compound & symmetry & system & theory & remark & result & observed \\
\hline
monoclinic HfZrO$_4$ & Pc & - & PBE & - & theoretical minimum direct band gap 4.229 eV & - \\
rhombohedral Bi (0001) & R$\bar{3}$m & slab thickness = 3.9 Å & r2SCAN+D4 & - & ionization energy 4.83 eV & - \\
Ga3NPAs & P3m1 & - & PBE & - & unit cell dimension a 3.738 Å; lattice constant c 9.227 Å; volumetric mass density 4.895 g cm⁻³; average nearest-neighbor distance ⟨d$_{NN}$⟩ 2.205 Å; closest atom–atom distance 1.974 Å & - \\
rhombohedral ScRh$_3$B & R$\bar{3}$m & Al dopant on a B site (AlB), 1/7 substitution & PBEsol & - & unit cell dimension a 5.818 Å; lattice constant c 7.147 Å; avg. dopant–NN distance (6 neighbors) 2.237 Å; change in average atomic volume 3.434 % & - \\
NaLiO4 & P2/m & (110) surface, 10.2 Å film & PBE+D3(BJ) & - & WF 4.78 eV & - \\
monoclinic BiSbSe$_2$Te & C2/m & - & PBE+D3(BJ) & - & atomic volume 29.0 Å³/atom & - \\
wurtzite HgS & - & - & r2SCAN & - & unit cell dimension a 4.195 Å; lattice constant c 6.843 Å; volumetric mass density 7.410 g cm⁻³; average nearest-neighbor distance ⟨d$_{NN}$⟩ 2.565 Å; average distance from Hg to its 4 nearest neighbors 2.568 Å & HgS (phase not stated): density = 7.72 g/cm³ \\
Hf2ZrTiO8 & I-4 & neutral Hf-on-Ti antisite, 48-atom cell, from the pure elements & PBEsol & - & E$_{form}$ -0.91 eV & - \\
Zr2AsP3S12 & Pm & - & r2SCAN & - & max. Γ phonon freq. (computed cell) 633.1 cm⁻¹; ΔH$_{mix}$ relative to ZrP$_2$S$_6$ (P42/m) and ZrAs$_2$S$_6$ (P42/m) 0.746 meV per atom & - \\
orthorhombic SnSi$_3$ & Pmma & - & r2SCAN & - & unit cell dimension a 3.990 Å; b-axis length 8.128 Å; lattice constant c 5.708 Å & - \\
TiVO4 & Cmmm & (010) surface, 9.8 Å film & BLYP & - & WF 4.94 eV & - \\
trigonal Co$_2$NiSi$_6$ (10$\bar{1}$0) & P$\bar{3}$m1 & slab thickness = 13.1 Å & LDA & - & WF 5.10 eV & - \\
hexagonal HfC & P6$_3$mc & neutral missing Hf atom (VHf) (site 1 of 2), 32-atom simulation cell, C-rich chemical potentials & MS2 & doubtful: it includes the strain energy of another functional's geometry & E$_{form}$ 7.84 eV & - \\
monoclinic ZrSi$_2$N$_4$ & Pm & - & MACE-MPA-0+D3(BJ) (machine-learned potential) & - & formation enthalpy -1.10 eV per atom & - \\
monoclinic WMoTe$_4$ & Cm & two-dimensional structure, 4-layer & r2SCAN+D3(BJ) & - & theoretical band gap 0.98 eV & - \\
EuGe2-type SrGe$_2$ & - & Ca dopant on a Sr site (CaSr), 1/9 substitution & r2SCAN & doubtful: it includes the strain energy of another functional's geometry & ΔE$_{sub}$ 0.21 eV & - \\
tetragonal TaSiAs (100) & P4/nmm & slab thickness = 7.0 Å & LDA & - & WF 4.61 eV & - \\
monoclinic BiSbTe$_3$ & Cm & two-dimensional structure, 1 monolayer & PET-MAD-S 1.6+D3(BJ) (machine-learned potential) & - & energy of cleavage 0.33 J/m2 & - \\
ScCu3In2O6 & C2/m & (010) surface, 4.9 Å film & PET-MAD-S 1.6 (machine-learned potential) & - & surface energy 1.13 J/m2 & - \\
orthorhombic SrPb (010) & Cmcm & slab thickness = 18.6 Å & PET-MAD-S 1.6 (machine-learned potential) & - & surface energy 0.34 J/m2 & - \\
RhCo & Pmmn & (100) surface, 7.8 Å film & LDA & - & theoretical band gap 0.00 eV & - \\
rhombohedral SnPbSTe (11$\bar{2}$0) & R3m & slab thickness = 6.6 Å & LDA & - & electron affinity χ 4.33 eV & - \\
monoclinic Sn$_2$Si$_3$Ge$_5$ & Cm & B dopant on a Si site (BSi) (site 2 of 3), 1/9 substitution & MACE-MPA-0 (machine-learned potential) & - & ΔE$_{sub}$ 1.29 eV & - \\
monoclinic Ni$_3$Sn$_2$Sb$_2$ & C2/m & - & PET-OMat-S (machine-learned potential) & - & bulk modulus 98 GPa & - \\